With rVV10, we obtain for a two-dimensional (2D) nanosheet of orthorhombic TiS3 (space group Cmcm) (3 layers) an ionization potential (IP) of 5.51 eV. Calculations on rhombohedral FeCoNi3 (space group R3m) with PBEsol yield a formation enthalpy of 0.00 eV/atom. Calculations on N incorporated on the O sublattice (NO) (site 1 of 3) in orthorhombic Sr4Fe4O11 (space group Cmmm) (1 in 22) with r2SCAN (remark: not the ground state) yield a N(E) within ~0.4 eV of EF of 0.183 states/eV per atom, a spin polarisation in the vicinity of the Fermi level of -43.34 %, a total magnetization of the cell of 33.7 μB and a maximum local spin moment of 3.736 μB. With SOGGA, we obtain for a neutral Nb-site vacancy (VNb) (site 1 of 2) in monoclinic HfNb2TiO8 (space group Pm) (24-atom cell, from the pure elements) (remark: doubtful: it includes the strain energy of another functional's geometry) a defect formation energy of 6.37 eV. With LDA, we obtain for trigonal Ti10Ga6N (space group P-31m) a N(E) within ~0.4 eV of EF of 0.929 states/eV per atom. With r2SCAN, we obtain for neutral Ni on the Ru site (NiRu) in trigonal Ba3Ru2NiO9 (space group P-3m1) (30-atom cell, from the pure elements) (remark: not the ground state) a defect formation energy of 2.64 eV. With PET-OMat-S (machine-learned potential), we obtain for a neutral Ti-site vacancy (VTi) in cubic TiRhCoZn (space group F-43m) (32-atom cell, from the pure elements) a defect formation energy of 3.56 eV. With r2SCAN, we obtain for Au incorporated on the Ta sublattice (AuTa) in anti-CdI2-type Ta2C (1 in 18) an energy of substitution of 3.49 eV. With PET-MAD-S 1.6 (machine-learned potential), we obtain for monoclinic HfMo3S4Te2Se2 (space group Cm) a K0 of 55 GPa. Calculations on a two-dimensional (2D) nanosheet of monoclinic NbMoS2Se2 (space group Cm) (1 layer) with TM yield a N(E) within ~0.2 eV of EF of 0.545 states/eV per atom. With HSE06, we obtain for neutral Cu on the Ag site (CuAg) in tetragonal Rb2AgCuBr4Cl2 (space group I4/mmm) (40-atom cell) a theoretical largest energy gap near the Fermi level of 2.821 eV and a theoretical energy gap between occupied and unoccupied states of 0.292 eV. Calculations on B-Ta2O5 with HSE06 yield a theoretical largest energy gap near the Fermi level of 4.730 eV and a theoretical energy gap between occupied and unoccupied states of 4.730 eV. In experiments on Ta2O5 (phase not stated), the band gap is 3.9 eV.